Computed values

| Compound | Symmetry | Case | Theory | Remark | Result |
|---|---|---|---|---|---|
| SnSi5C4Ge2 | Pm, monoclinic | neutral silicon vacancy (V_Si) (site 3 of 5), 24-atom cell, from the pure elements | mBEEF | doubtful: it includes the strain energy of another functional's geometry | formation energy E_f -0.80 eV |
| LaAlGe2 | P-3m1, trigonal | - | HSEsol | - | volume per atom 22.4 Å³ per atom |
| Ba2Ag4SnGe3 | P-4m2 | neutral Ge interstitial, 30-atom cell | r2SCAN+SOC | - | average DOS within approximately ±0.4 eV of the Fermi level 0.386 states/eV per atom |
| LaYOs4 | F-43m | Sr substituting for Y, 1 in 4 | MACE-MPA-0 (machine-learned potential) | - | substitution energy 1.76 eV |
| Ti5Pd | P4/mmm | (110) surface, 6.1 Å film | r2SCAN+rVV10 | - | work function Φ 4.03 eV |
| CsK2Cl3 | Immm, orthorhombic | (010) slab, 6.6 Å film | HSE12 | - | calculated minimum direct band gap 6.301 eV |
| LiTaO3 | Cmcm, orthorhombic | (010) slab, 3.8 Å film | SCAN | doubtful: it includes the strain energy of another functional's geometry | surface energy per unit area 3.41 J/m2 |
| Sr4RhAg2 | C2/m | (110) surface, 4.4 Å film | SOGGA | doubtful: it includes the strain energy of another functional's geometry | surface energy per unit area 0.66 J/m2 |
| Sr2RuPt3Ge4 | P-4m2, tetragonal | neutral interstitial platinum (Pt_i), 30-atom cell, from the pure elements | HSE06 | doubtful: it includes the strain energy of another functional's geometry | formation energy E_f 1.24 eV |
| Sc4ZrRh5 | P4/mmm, tetragonal | - | r2SCAN+D3(BJ) | - | ΔHf -1.06 eV per atom |
| YTlSeTe | P-6m2, hexagonal | - | PBEsol | - | C13 27.67 GPa; C33 72.13 GPa; C44 25.38 GPa; Poisson's ratio (Voigt–Reuss–Hill average) 0.267; longitudinal wave velocity of the polycrystalline aggregate 3.183 km s⁻¹; S-wave velocity of the polycrystalline material 1.796 km s⁻¹ |
| PdGaO2 | R-3m, rhombohedral | (11-20) slab, 7.3 Å film | PBEsol | - | work function Φ 4.47 eV |
| ScAuIn | P63/mmc | (10-10) surface, 4.1 Å film | PBEsol | - | work function Φ 3.21 eV |
| Ca2IrInN | P4/mmm | Mn substituting for Ir, 1 in 6 | MACE-MPA-0 (machine-learned potential) | - | substitution energy -0.08 eV |
| B5P2AsSb2 | C2, monoclinic | - | HISS | - | calculated minimum direct band gap 2.759 eV; harmonic mean of the directional hole effective masses 0.293 m_e |
| Ba2GaAl4Si3 | P-4m2, tetragonal | neutral barium-on-gallium antisite defect (Ba_Ga), 40-atom cell | r2SCAN | - | mean outward relaxation of the nearest neighbours around the defect 0.302 angstrom; maximum host-atom displacement 0.302 angstrom |
| Co2V2O7 | C2/m | (010) surface, 12.7 Å film | PBEsol | - | calculated electronic band gap 0.00 eV |
| In5NAsP2Sb | Pm | - | optB88-vdW | doubtful: it includes the strain energy of another functional's geometry | ΔHf -0.02 eV per atom |
| TiNb2Mo3 | P4/mmm, tetragonal | (110) slab, 9.0 Å film | r2SCAN | - | work function Φ 4.52 eV |
| AlB2N3 | Pm | neutral Al vacancy (site 1 of 2), 48-atom cell | r2SCAN | doubtful | M_tot per cell 1 Bohr magnetons |
| BeZnSnGeP4 | I-4 | - | HSE12s | doubtful | conduction-band effective mass 0.58 m_e |
| WPt2Cu | P4/mmm | neutral W-on-Cu antisite, 32-atom cell | N12 | - | average DOS within approximately ±0.4 eV of the Fermi level 0.558 states/eV per atom |
| Mn3Co3Si2 | R3m, rhombohedral | (11-20) slab, 3.9 Å film | PBEsol | doubtful: the cells may be in different spin or electronic states, so their differences needn't come from the stated change | work function Φ 4.40 eV |
| TiSi | Cmcm | - | vdW-DF2 | - | volume per atom 15.6 Å³ per atom |
| HfZrVSe6 | R3 | - | LDA | doubtful | average DOS within approximately ±0.4 eV of the Fermi level 0.491 states/eV per atom |
| Ge7Si | Pm | neutral Ge interstitial, 64-atom cell | TPSS | doubtful: the moment doesn't fit the electron count, so bands are partly filled on this k-mesh | M_tot per cell 0.745 Bohr magnetons; highest spin moment of any atom 0.098 Bohr magnetons |
| TiCrAs | P-62m | neutral As-on-Ti antisite, 27-atom cell, from the pure elements | r2SCAN | doubtful | formation energy E_f 2.58 eV |
| Ta3Cu2Al3 | P3m1, trigonal | (11-20) slab, 6.5 Å film | HISS | - | average DOS within approximately ±0.2 eV of the Fermi level 0.365 states/eV per atom |
| MgZn2WO6 | R3, rhombohedral | indium atom occupying a zinc lattice site (In_Zn) (3-fold site), 1 in 8 | optB86b-vdW | doubtful: it includes the strain energy of another functional's geometry | substitution energy 0.93 eV |
| LiCo2O4 spinel | - | - | r2SCAN | - | average DOS within approximately ±0.4 eV of the Fermi level 0.659 states/eV per atom; degree of spin polarisation around EF -75.77 %; highest spin moment of any atom 0.379 Bohr magnetons |
| Cs2PdS2 | Immm, orthorhombic | (010) slab, 11.0 Å film | LDA | - | calculated minimum direct band gap 0.688 eV |
| L12 Ni3Al | - | niobium atom occupying an aluminum lattice site (Nb_Al), 1 in 8 | r2SCAN | - | cell length a 3.539 angstrom; average nearest-neighbor distance at the 12-coordinate dopant site 2.534 angstrom; relative change in volume per atom 1.112 % |